* tetragonal Mn2 Ni1 Pt1 [No. 139]: DFT (PBE) (remark: not the ground state) net magnetic moment μ 2.2 Bohr magnetons per atom